Simulation summary

DFT-PBE run on ordered Ga0.25Al0.75As in P2/m, #10, neutral Al_Ga center, 32-atom cell, μ_i = μ_i(pure element) finished: defect formation enthalpy ΔH_f = -0.58 eV
revTPSS run on ordered MoS0.25Se1.75 in Pm, #6, neutral H_i center, 24-atom cell, μ_i = μ_i(pure element) (remark: doubtful: it includes the strain energy of another functional's geometry) finished: defect formation enthalpy ΔH_f = 1.18 eV